Computed values

compound & symmetry & system & functional & remark & isotropic part of the hyperfine interaction with cadmium-111 [MHz] & anisotropic ¹¹¹Cd hyperfine coupling constant b (A∥ = a + 2b) [MHz] \\
\hline
α-Al2O3 & R-3c & Cd on Al's site, charge +1, spin 1, about C3 symmetry, nucleus: Cd with 6 O at 2.04 to 2.15 Å, part of the defect, 2.15 Å from the atom with the most spin & HSE & the isotropic part lacks core polarization & 475 & 4.27 \\
gallium(III) nitride (GaN) & - & complex of an In dopant on a Ga site and a Cd dopant on a Ga site, charge +1, spin 1, about C1 symmetry, nucleus: Cd with 4 N at 2.11 to 2.20 Å, part of the defect, 2.19 Å from the atom with the most spin & HSE & the isotropic part lacks core polarization & 458 & 21.2 \\
alpha-quartz SiO2 & P3221 & Cd on Si's site, charge +1, spin 3/2, about C1 symmetry, nucleus: Cd with 5 O at 2.02 to 2.49 Å, part of the defect, 3.08 Å from the atom with the most spin & DD-PBE0 on HSE06 geometries & a lower, rearranged state exists; the isotropic part lacks core polarization & 38.7 & 1.27 \\
magnesia (MgO) & - & Cd dopant on a Mg site, charge +1, spin 1/2, about D2h symmetry, nucleus: Cd with 6 O at 2.14 to 2.22 Å, part of the defect, 2.14 Å from the atom with the most spin & r²SCAN on HSE06 geometries & the isotropic part lacks core polarization & 336 & 57.1 \\